DFT results

We ran WC on CdZn3SSe3 (P3m1, No. 156) (remark: doubtful: it includes the strain energy of another functional's geometry) and found that its formation energy from the elements is -0.64 eV per atom. We ran PET-OMAD-S (machine-learned potential) on ScPt2Ag (P4/mmm, No. 123) and found that its formation energy from the elements is -0.72 eV per atom. We ran r²SCAN on NaC2S2 (C2/m, No. 12) and found that its formation energy from the elements is -0.17 eV per atom. We ran MACE-MPA-0 (machine-learned potential) on ScHfRuPt (F-43m, No. 216) and found that its formation energy from the elements is -0.91 eV per atom. When B2PAs (I-42d, No. 122) is calculated with LDA, the formation energy from the elements is -0.24 eV per atom. We ran r²SCAN on Y2IrSi (Amm2, No. 38) and found that its formation energy from the elements is -0.95 eV per atom. We ran TM on MgRh2PtB (P4/mmm) and found that its formation energy from the elements is -0.42 eV per atom. We ran PBEsol on TaNiGa (P-62m) and found that its formation energy from the elements is -0.37 eV per atom.